rev-vdW-DF2 gives a bilayer of HfSSe (Se-Hf-S from the bottom) on GaSe in AbbA CbA stacking (sites lettered from the bottom, anions in capitals, strained to a common lattice) (remark: not checked against measurements) an absolute VBM position (referenced to the vacuum above) of -5.894 eV and a conduction band edge with respect to the vacuum level above the slab of -5.152 eV. HSE06 on r2SCAN+rVV10 geometries gives a bilayer of H-WSTe (Te-W-S from the bottom) on H-WSTe (S-W-Te from the bottom) in AbA BcB stacking (stacking listed bottom to top, anions in uppercase) (remark: not checked against measurements) a valence-band maximum (VBM) at Γ vs. vacuum above the slab of -6.088 eV, a wavefunction weight on layer 1 from the bottom at the valence band edge E_v of 45 %, a wavefunction weight on layer 2 from the bottom at the valence band edge E_v of 55 %, a conduction-band minimum (CBM) located 0.59 of the way from Γ to K, measured from the upper-surface vacuum level of -4.538 eV, a layer 1 contribution to the CBM (layers counted from the bottom) of 56 % and a layer 2 contribution to the CBM (layers counted from the bottom) of 44 %. HSE06 on r2SCAN+rVV10 geometries gives a monolayer of NbOI2-type TaOClI (Cl and I on alternate bridges, with the metals paired across Cl) (relaxed from a polar initial structure) (remark: not checked against measurements; it has no polar well) a valence band maximum relative to the vacuum above (at X) of -6.171 eV and a conduction band edge at Y with respect to the vacuum level above the slab of -4.400 eV. rev-vdW-DF2 gives a parallel two-layer stack with HfS2 (AbC) below and MgCl2 (BcA) above (stacking listed bottom to top, anions in uppercase, layers strained to a common in-plane lattice constant) (remark: not checked against measurements) an absolute VBM position (referenced to the vacuum above) of -6.461 eV and a conduction band edge with respect to the vacuum level above the slab of -5.267 eV. LDA gives two-layer GaSe in parallel orientation (lower layer AbbA, upper layer BccB) (biaxial strain ε = +4%, site order: bottom to top, uppercase = anion) (remark: not checked against measurements) an absolute VBM position (referenced to the vacuum above) of -5.484 eV and a conduction band edge with respect to the vacuum level above the slab of -4.779 eV. rev-vdW-DF2 with spin-orbit coupling gives a 6-layer stack of BN in Ab Bc Ab Ca Ab Bc stacking (stacking listed bottom to top, anions in uppercase) (remark: not checked against measurements) a valence band edge E_v(K) relative to the vacuum above the top surface of -5.814 eV, a wavefunction weight on layer 1 from the bottom at the valence band edge E_v of 0.00 %, a wavefunction weight on layer 2 from the bottom at the valence band edge E_v of 0.00 %, a wavefunction weight on layer 3 from the bottom at the valence band edge E_v of 0.00 %, a wavefunction weight on layer 4 from the bottom at the valence band edge E_v of 100 % and a wavefunction weight on layer 5 from the bottom at the valence band edge E_v of 0.00 %. r2SCAN+rVV10 predicts that a bilayer of SnSSe (S-Sn-Se from the bottom) on SnSe2 in AbC AcB stacking (sites lettered from the bottom, anions in capitals, strained to a common lattice) (remark: not checked against measurements) has a VB maximum at 0.24 of the Γ-to-M segment (upper vacuum level set to zero) of -5.981 eV, a wavefunction weight on layer 1 from the bottom at the valence band edge E_v of 100 %, a wavefunction weight on layer 2 from the bottom at the valence band edge E_v of 0.00 %, a CB edge position (M point) vs. top vacuum level of -5.167 eV, a layer 1 contribution to the CBM (layers counted from the bottom) of 10 % and a layer 2 contribution to the CBM (layers counted from the bottom) of 90 %. LDA predicts that few-layer MoS2 (N = 6) with AbA BcB CaC BcB AbA BcB stacking (stacking listed bottom to top, anions in uppercase) (remark: not checked against measurements) has an absolute VBM position (referenced to the vacuum above) of -5.377 eV and a conduction band edge with respect to the vacuum level above the slab of -4.619 eV. optB86b-vdW gives a bilayer of α-In2Se3-type Ga2Te3 (fourfold side up) on α-In2Se3-type Ga2Te3 (fourfold side down) in AbBcA BaCcB stacking (sites lettered from the bottom, anions in capitals) (remark: not checked against measurements; rough, as the gap is nearly or fully closed; a layer's own planes slip at some shifts, so it may keep its form only by symmetry) an absolute VBM position (referenced to the vacuum above) of -4.447 eV and a conduction band edge with respect to the vacuum level above the slab of -4.469 eV. rev-vdW-DF2 with spin-orbit coupling predicts that a van der Waals bilayer of MoSSe in AbA BcB registry with the Se sides of its two Se-Mo-S layers facing each other (biaxial strain ε = -2%, site order: bottom to top, uppercase = anion) (remark: not checked against measurements) has a valence band edge E_v(K) relative to the vacuum above the top surface of -6.085 eV, a wavefunction weight on layer 1 from the bottom at the valence band edge E_v of 1 %, a wavefunction weight on layer 2 from the bottom at the valence band edge E_v of 99 %, a conduction-band minimum (CBM) located 0.56 of the way from Γ to K, measured from the upper-surface vacuum level of -4.835 eV, a layer 1 contribution to the CBM (layers counted from the bottom) of 55 % and a layer 2 contribution to the CBM (layers counted from the bottom) of 45 %. rev-vdW-DF2 predicts that a bilayer of GaSe-type Ga2SSe (S-Ga-Ga-Se from the bottom) on GaSe in AbbA BccB stacking (stacking listed bottom to top, anions in uppercase, layers strained to a common in-plane lattice constant) (remark: not checked against measurements) has an absolute VBM position (referenced to the vacuum above) of -5.598 eV and a conduction band edge with respect to the vacuum level above the slab of -4.207 eV. HSE06 on r2SCAN+rVV10 geometries gives a bilayer of GaSe-type GaInSe2 (Se-Ga-In-Se from the bottom) on GaSe-type GaInSe2 (Se-In-Ga-Se from the bottom) in AbbA CbbC stacking (sites lettered from the bottom, anions in capitals) (remark: not checked against measurements) a valence band edge E_v relative to the upper vacuum level (at fractional position 0.14 along the line from Γ to K) of -6.192 eV, a wavefunction weight on layer 1 from the bottom at the valence band edge E_v of 50 %, a wavefunction weight on layer 2 from the bottom at the valence band edge E_v of 50 %, a conduction band edge at Γ with respect to the vacuum level above the slab of -4.332 eV, a layer 1 contribution to the CBM (layers counted from the bottom) of 50 % and a layer 2 contribution to the CBM (layers counted from the bottom) of 50 %. LDA gives a van der Waals homobilayer of GeI2 (twist angle θ = 0°, AbC BcA stacking) (stacking listed bottom to top, anions in uppercase) (remark: not checked against measurements) an absolute VBM position (referenced to the vacuum above) of -5.761 eV and a conduction band edge with respect to the vacuum level above the slab of -3.874 eV. rev-vdW-DF2 with spin-orbit coupling predicts that a bilayer of GaSe-type In2SSe (S-In-In-Se from the bottom) in AbbA CbbC stacking (stacking listed bottom to top, anions in uppercase) (remark: not checked against measurements) has a valence band edge E_v relative to the upper vacuum level (at fractional position 0.19 along the line from Γ to K) of -5.809 eV, a wavefunction weight on layer 1 from the bottom at the valence band edge E_v of 61 %, a wavefunction weight on layer 2 from the bottom at the valence band edge E_v of 39 %, a conduction band edge at Γ with respect to the vacuum level above the slab of -4.787 eV, a layer 1 contribution to the CBM (layers counted from the bottom) of 35 % and a layer 2 contribution to the CBM (layers counted from the bottom) of 65 %. r2SCAN+rVV10 predicts that an α-In2Se3-structured AlInSSe2 monolayer ordered Se-Al-S-In-Se from its bottom face (polar start, lower cation fourfold and upper cation sixfold coordinated, relaxed) (remark: not checked against measurements) has a valence-band maximum (VBM) at Γ vs. vacuum above the slab of -6.467 eV and a conduction band edge at Γ with respect to the vacuum level above the slab of -4.814 eV. optB86b-vdW gives a bilayer of H-MoSeTe (Te-Mo-Se from the bottom) on H-MoSeTe (Se-Mo-Te from the bottom) in AbA CbC stacking (sites lettered from the bottom, anions in capitals) (remark: not checked against measurements) an absolute VBM position (referenced to the vacuum above) of -5.665 eV and a conduction band edge with respect to the vacuum level above the slab of -4.463 eV. r2SCAN+rVV10 gives an SnS-type monolayer of SnSiSeTe (Si and Se above, Sn and Te below) (relaxed from a polar start) (remark: not checked against measurements; another form is lower than the polar one) a VBM w.r.t. upper vacuum, at 0.80 ΓX from Γ of -5.370 eV and a conduction band edge at Y with respect to the vacuum level above the slab of -4.344 eV. LDA predicts that parallel (P) GaSe-type InS on ZrSe2, stacked AbC BccB from bottom to top (stacking listed bottom to top, anions in uppercase, layers strained to a common in-plane lattice constant) (remark: not checked against measurements) has an absolute VBM position (referenced to the vacuum above) of -5.834 eV and a conduction band edge with respect to the vacuum level above the slab of -5.430 eV. rev-vdW-DF2 gives a vdW heterojunction of 1L CdCl2 on 1L GaSe with antiparallel AbbA-CbA stacking order (stacking listed bottom to top, anions in uppercase, layers strained to a common in-plane lattice constant) (remark: not checked against measurements) an absolute VBM position (referenced to the vacuum above) of -5.916 eV and a conduction band edge with respect to the vacuum level above the slab of -4.367 eV. r2SCAN+rVV10 gives a bilayer of GaSe-type GaInS2 (S-Ga-In-S from the bottom) on SnS2 in AbC AbbA stacking (stacking listed bottom to top, anions in uppercase, layers strained to a common in-plane lattice constant) (remark: not checked against measurements) a valence band edge E_v relative to the upper vacuum level (at fractional position 0.28 along the line from Γ to K) of -6.800 eV, a wavefunction weight on layer 1 from the bottom at the valence band edge E_v of 8 %, a wavefunction weight on layer 2 from the bottom at the valence band edge E_v of 92 %, a CB edge position (M point) vs. top vacuum level of -5.614 eV, a layer 1 contribution to the CBM (layers counted from the bottom) of 98 % and a layer 2 contribution to the CBM (layers counted from the bottom) of 2 %. r2SCAN+rVV10 predicts that a bilayer of GaSe-type Ga2SeTe (Se-Ga-Ga-Te from the bottom) on SnSe2 in AbC AbbA stacking (stacking listed bottom to top, anions in uppercase, layers strained to a common in-plane lattice constant) (remark: not checked against measurements) has a valence-band maximum (VBM) at Γ vs. vacuum above the slab of -5.160 eV, a wavefunction weight on layer 1 from the bottom at the valence band edge E_v of 0.00 %, a wavefunction weight on layer 2 from the bottom at the valence band edge E_v of 100 %, a CB edge position (M point) vs. top vacuum level of -4.890 eV, a layer 1 contribution to the CBM (layers counted from the bottom) of 96 % and a layer 2 contribution to the CBM (layers counted from the bottom) of 4 %. HSE06 on r2SCAN+rVV10 geometries predicts that polar α-In2Se3-type monolayer Al2Se3 covered with a monolayer of ZrSe2 (1×1 ZrSe2 on the tetrahedral side of a 1×1 polar layer strained to match, P toward ZrSe2) (remark: not checked against measurements) has a VB maximum at 0.25 of the Γ-to-M segment (upper vacuum level set to zero) of -5.339 eV, a wavefunction weight on layer 1 from the bottom at the valence band edge E_v of 100 %, a wavefunction weight on layer 2 from the bottom at the valence band edge E_v of 0.00 %, a CB edge position (M point) vs. top vacuum level of -5.009 eV, a layer 1 contribution to the CBM (layers counted from the bottom) of 1 % and a layer 2 contribution to the CBM (layers counted from the bottom) of 99 %. HSE06 on r2SCAN+rVV10 geometries predicts that a parallel bilayer of MoSi2N4 in AbBcBbA BcCaCcB stacking (at -4% biaxial strain, sites lettered from the bottom, anions in capitals) (remark: not checked against measurements) has a valence band edge E_v(K) relative to the vacuum above the top surface of -6.262 eV, a wavefunction weight on layer 1 from the bottom at the valence band edge E_v of 100 %, a wavefunction weight on layer 2 from the bottom at the valence band edge E_v of 0.00 %, a conduction band edge at K with respect to the vacuum level above the slab of -2.969 eV, a layer 1 contribution to the CBM (layers counted from the bottom) of 0.00 % and a layer 2 contribution to the CBM (layers counted from the bottom) of 100 %. rev-vdW-DF2 predicts that monolayer boron phosphide on a polar monolayer of α-In2Se3-type Ga2S3 (2×2 on √3×√3 cells, rotated by 30°, the polar layer strained to fit, the polar layer's dipole towards boron phosphide, which lies on its fourfold side) (remark: not checked against measurements) has an absolute VBM position (referenced to the vacuum above) of -5.316 eV and a conduction band edge with respect to the vacuum level above the slab of -4.407 eV.